Compound & Symmetry & Case & Theory & Result & measured \\
\hline
GaN4O4F7 & P1 & - & r2SCAN+D4 & volumetric mass density 2.58 g/cc; energy above the lowest-energy combination of other phases -4 meV/atom & - \\
Hf2SeBr5 & Amm2 & - & rev-vdW-DF2 & volumetric mass density 5.72 g/cc; energy above the lowest-energy combination of other phases 51 meV/atom; density of states at the Fermi energy 0.13 per eV per atom & - \\
KPd3HgS2 & R-3m & - & r2SCAN & volumetric mass density 6.21 g/cc; energy above the lowest-energy combination of other phases 41 meV/atom; cohesive energy E_c 3.36 eV/atom; density of states at the Fermi energy 0.29 per eV per atom & - \\
LuF₃ (lutetium fluoride) & Pm3̄m & nonmagnetic calculation & r2SCAN & volumetric mass density 4.89 g/cc; cohesive energy E_c 6.01 eV/atom & LuF3 (orthorhombic, Pnma): density = 8.3 g/cm³ (298 K) \\
intermetallic Li₄Pb₇ & Immm & - & PBE & volumetric mass density 8.48 g/cc; energy above the lowest-energy combination of other phases 36 meV/atom; cohesive energy E_c 2.62 eV/atom; density of states at the Fermi energy 0.39 per eV per atom & - \\
ScOI & Pmmn & - & rev-vdW-DF2 & volumetric mass density 4.52 g/cc; energy above the lowest-energy combination of other phases 21 meV/atom & - \\
ZrCr₂H₄ (zirconium chromium hydride) & I4₁/a & - & r2SCAN & volumetric mass density 5.46 g/cc; energy above the lowest-energy combination of other phases 52 meV/atom; cohesive energy E_c 3.36 eV/atom; density of states at the Fermi energy 0.26 per eV per atom & - \\
montroydite (HgO) & Pnma & - & r2SCAN & volumetric mass density 10.78 g/cc; energy above the lowest-energy combination of other phases -350 meV/atom & density = 11.193 g/cm³ (montroydite, X-ray density from cell volume, diffraction) \\